1. Al16 Ru7 Zr6 (Fm-3m): PBEsol PBEsol orientation-averaged coefficient of linear thermal expansion α at 300 K in the full quasiharmonic approximation 9.6 ×10⁻⁶ K⁻¹, proportion of the positive thermal expansion contribution cancelled by negative-Grüneisen phonons at 300 K in PBEsol 1 %
2. Co1 In8 Tm2 (P4/mmm): PBEsol PBEsol orientation-averaged coefficient of linear thermal expansion α at 300 K in the full quasiharmonic approximation 17.6 ×10⁻⁶ K⁻¹, proportion of the positive thermal expansion contribution cancelled by negative-Grüneisen phonons at 300 K in PBEsol 0.00 %